{"compound": "Cu2TiTe3", "space_group": "P21/m, #11", "system": "2D sheet, 1 layer", "method": "rVV10", "energy of formation [eV/atom]": -0.25}